Computed values

| Compound | Symmetry | Method | Remark | Volume [Å³ per atom] |
|---|---|---|---|---|
| Ti2MoRuN2 | Imm2 | GGA-PBEsol | doubtful: it relaxed to a cell whose proportions differ from the given one's by over 8% | 11.6 |